DFT-PBEsol predicts that TiMoP in Pmn21 has a formation energy from the elements of -0.89 eV per atom.
DFT-PBE predicts that PdAgCuIn in No. 156 (remark: without LO-TO splitting) has a maximum zone-center phonon frequency (no LO-TO splitting) of 200 1/cm.
vdW-DF-cx gives the (11-20) surface of SrSi2 in P-3m1 (4.0 Å film) (remark: doubtful: it includes the strain energy of another functional's geometry) a γ_surf of 0.95 J m⁻².
DFT (LDA) gives the (11-20) face of In2GaAlSb4 in No. 156 (11.2 Å thick) (remark: doubtful: it includes the strain energy of another functional's geometry) a γ_surf of 0.51 J m⁻².
DFT-PBEsol gives the (111) surface of Ag3Zn in Pm-3m (4.6 Å film) a vacuum work function of 4.63 eV.
DFT-PBE gives the (010) face of Pb6SeS5 in No. 12 (19.2 Å thick) a mean nearest-neighbour distance of 2.873 angstrom, a z_max − z_min of the slab's atomic positions of 17.02 angstrom and a min. internuclear distance of 2.778 angstrom.
DFT-PBEsol gives the (001) face of orthorhombic lithium magnesium nitride (5.0 Å thick) a vacuum work function of 2.82 eV.
WC gives the (11-20) face of Be3ZnS2Se2 in No. 160 (7.2 Å thick) an EA of 3.56 eV.
HSE06@PBE gives GeSiO4 in No. 4 a calculated E_g of 5.88 eV.
DFT-PBEsol predicts that the (100) face of ThPt2Si2 in No. 129 (6.4 Å thick) (remark: doubtful) has a density of states within about 0.2 eV of the Fermi energy of 0.602 states/eV per atom.
HSE06@PBE predicts that Cs2PbSnBr6 in No. 123 has a calculated E_g of 1.54 eV.
PBE+D3 predicts that a 2D form of Ge5SiP6 in No. 8 (thickness 1 layer) (remark: doubtful: it includes the strain energy of another functional's geometry) has a formation energy from the elements of 0.01 eV per atom.
DFT-PBEsol predicts that a Ga_Al center in Ag2InAlSe4 in No. 82 (on 1 of 4 sublattice sites) has a lattice parameter along the a axis of 5.989 angstrom, a unit-cell parameter c of 11.46 angstrom, a ⟨d_NN⟩ (dopant site, 4-fold coordination) of 2.426 angstrom and a ΔV/V (per-atom volumes) of 0.129 %.
DFT-r2SCAN predicts that the (110) surface of CrTi3ZrN5 in I4mm (8.6 Å film) has a vacuum work function of 2.72 eV.
In the lab, PtS (P42/mmc) shows a formation enthalpy of -0.423 eV/atom (cooperite). PET-OMat-S (machine-learned potential) gives PtS (platinous sulfide) in No. 131 a formation energy from the elements of -0.44 eV per atom.
DFT-PBE gives Pb3ZrHfSnO9 in No. 8 (remark: doubtful: it includes the strain energy of another functional's geometry) a formation energy from the elements of -2.14 eV per atom.